Task: estimate the r2SCAN on HSE06 geometries result for the Au_Ga defect in beta-gallium(III) oxide (charge -1, spin 1/2, on the Ga site with 6 O at a mean 2.00 Å, about C1 symmetry, nucleus: O with 2 Ga at 1.81 to 1.91 Å and 1 Au at 2.15 Å, 2.15 Å from the atom with the most spin).
Answer: ¹⁷O NQCC 5.27 MHz and N↑ − N↓ in the atom's Voronoi cell 0.132 electrons

Q: What does r2SCAN on HSE06 geometries give for the (La_Zr + N_O) complex in monoclinic zirconium dioxide (charge -1, spin 1/2, on the O site with 4 Zr at a mean 2.21 Å, about C1 symmetry, nucleus: O with 4 Zr at 2.12 to 2.36 Å, 2.6 Å from the atom with the most spin) (remark: this charge is never the stable one)?
A: The ¹⁷O NQCC is -0.90 MHz and the N↑ − N↓ in the atom's Voronoi cell is 0.036 electrons.

Task: estimate the r2SCAN on HSE06 geometries result for the Mg_Al defect in theta-aluminum oxide (charge +1, spin 1, on the Al site with 6 O at a mean 1.93 Å, about Cs symmetry, nucleus: O with 3 Al at 1.77 to 1.90 Å, 3.06 Å from the atom with the most spin).
Answer: ¹⁷O NQCC 1.92 MHz and N↑ − N↓ in the atom's Voronoi cell 0.048 electrons

Task: estimate the r2SCAN on HSE06 geometries result for the W_Hf defect in hafnia (HfO₂) in Pca2₁ (charge -1, spin 3/2, about C1 symmetry, nucleus: O with 2 Hf at 2.09 to 2.11 Å and 1 W at 2.13 Å, 2.13 Å from the atom with the most spin) (remark: the electron may be partly the host's own).
Answer: ¹⁷O NQCC 2.08 MHz and N↑ − N↓ in the atom's Voronoi cell 0.093 electrons

Task: estimate the DD-PBE0 on HSE06 geometries result for the (Al_Si + Si_Hf) complex in hafnon (hafnium silicate) (charge 0, spin 1/2, about C1 symmetry, nucleus: O with 1 Si at 1.63 Å and 2 Hf at 2.13 to 2.24 Å, 4.92 Å from the atom with the most spin) (remark: a lower, rearranged state exists; the sign means little, as η is near 1).
Answer: ¹⁷O NQCC -2.80 MHz

Q: What does r2SCAN on HSE06 geometries give for the (Si_Y + V_O) complex in cubic yttria (charge +2, spin 1/2, on the Y site with 6 O at a mean 2.28 Å, about C1 symmetry, nucleus: O with 4 Y at 2.20 to 2.36 Å, 6.06 Å from the atom with the most spin)?
A: The ¹⁷O NQCC is -0.81 MHz and the N↑ − N↓ in the atom's Voronoi cell is 0.011 electrons.

Q: What does r2SCAN on HSE06 geometries give for S on O's site next to a vacancy of Zn in wurtzite ZnO in P63mc (charge -1, spin 1/2, about Cs symmetry, nucleus: O with 4 Zn at 1.96 to 1.99 Å, 3.59 Å from the atom with the most spin, mean of 2 alike) (remark: this charge is never the stable one)?
A: The ¹⁷O NQCC is -0.44 MHz and the N↑ − N↓ in the atom's Voronoi cell is 0.025 electrons.

Task: estimate the r2SCAN on HSE06 geometries result for the (F_O + V_O) complex in zircon-type ZrSiO₄ (charge 0, spin 1/2, about Cs symmetry, nucleus: O with 1 Si at 1.68 Å and 2 Zr at 2.13 to 2.27 Å, 1.68 Å from the atom with the most spin, mean of 2 alike) (remark: this charge is never the stable one).
Answer: ¹⁷O NQCC -3.04 MHz and N↑ − N↓ in the atom's Voronoi cell 0.018 electrons